formula & symmetry & case & method & theoretical band gap [eV] & expt. \\
\hline
HfMoN$_2$ & P$\bar{6}$m2 & - & RPBE+SOC & 0.0 & - \\
B$_2$NP & Cm & (001) in-plane biaxial strain of +1.5%, no out-of-plane cell relaxation & HSE06@PBE & 1.9 & - \\
InGaP$_2$ & P$\bar{4}$m2 & keeping the InGaAs$_2$ lattice & PBE+D3 & 0.2 & unstrained Ga0.5In0.5P (alloy, F-43m): band gap 1.9 eV (298 K, direct, random alloy (disordered Ga/In)) \\
Mg$_2$SnGeO$_6$ & R3 & - & DFT-PBE & 3.0 & - \\
La5Sn3 & P63/mcm & +3% biaxial strain in the (10-10) plane, other dimensions held & DFT-PBEsol & 0.0 & - \\
ScSbSeTe$_2$ & P2$_1$/m & - & hybrid DFT (HSE06) & 1.4 & - \\
beta-silicon nitride & - & under biaxial strain of +0.75% in the (0001) plane & HSE06@PBE & 5.8 & unstrained Si3N4 (amorphous): band gap 5.0 eV (approximate value) \\
WMoSe$_2$Te$_2$ & P3m1 & uniaxially strained by -1.6% along [1$\bar{1}$00] & hybrid DFT (HSE06) & 0.8 & - \\
rutile hafnium oxide & - & - & DFT-PBE & 4.0 & HfO2 (amorphous): band gap 5.7 eV (electron energy loss spectroscopy) \\
arsenic trisulfide & - & two-dimensional structure, ε$_{yy}$ = +2%, other strain components zero, y in-plane and ⊥ shortest lattice vector & DFT-PBEsol & 1.9 & - \\
Sr$_3$Mo$_2$O$_9$ & R$\bar{3}$c & - & HSE06@PBE & 4.6 & - \\
WMo$_2$VS$_8$ & P3m1 & (0001) in-plane biaxial strain of +3%, no out-of-plane cell relaxation & DFT-PBE & 0.0 & - \\
Hf$_3$ZrO$_8$ & Pmm2 & - & LAK & 5.1 & - \\
MnFeSe$_2$ & P$\bar{4}$m2 & - & DFT-PBE & 0.0 & - \\
α-cristobalite silica & P4$_1$2$_1$2 & uniaxially strained by +2.4% along [100] & DFT-PBEsol & 5.5 & unstrained SiO2 (phase not stated): band gap 9.0 eV (indirect) \\
WTi$_3$O$_8$ & C2/m & - & DFT-PBE & 0.0 & - \\